crystal	space group	case	theory	calculated surface gap [eV]
LSO (Lu2SiO5)	-	(20-1)-oriented surface, outermost layer O, subsurface O	r²SCAN	4.55
CrLa2N4	Pnma	(001)-oriented surface, outermost layer La, subsurface 2 N	r²SCAN	1.74